Computed values

Calculations on hexagonal Zn2GaO2N (space group P63mc) (partner: Ag(111), face: (1 0 0)) with DFT (r2SCAN) yield a work of adhesion W_ad on Ag(111) (r2SCAN) of 0.98 J m-2, a W_ad/W_coh with Ag(111) (r2SCAN) of 0.54 and an interface energy γ_int with the (111) face of silver from r²SCAN of 1.36 J m-2.